formula, space group, case, theory, result
CaIr2In9, P6/mmm, -, GGA-PBEsol, average volume per atom 23.6 Å^3/atom
KAuCdS2, "P2/c, monoclinic", under uniaxial strain of -0.5% in the [100] direction, HSE, calculated smallest direct gap 3.492 eV; directionally averaged hole effective mass (harmonic mean) 0.906 mₑ; strain-induced change in total energy 0.416 meV per atom; uniaxial stress (tension positive) -0.129 GPa
Ti4Mn, "I4/m, tetragonal", -, HSE, elastic stiffness c33 306.1 GPa; elastic stiffness c44 60.02 GPa; νH 0.311; longitudinal sound velocity vl (polycrystalline) 6.475 km s⁻¹; transverse elastic wave velocity in the polycrystal 3.393 km s⁻¹; ΘD (elastic) 452.3 K
Ba6HfZr3O14, "Amm2, orthorhombic", -, HSE, calculated smallest direct gap 4.763 eV